First-principles data

Within DFT (r2SCAN), Ba2AuIn (space group P2_1/m, no. 11) is found to have a shortest Au–In distance of 2.85 Å and a shortest Ba–Au distance of 3.36 Å.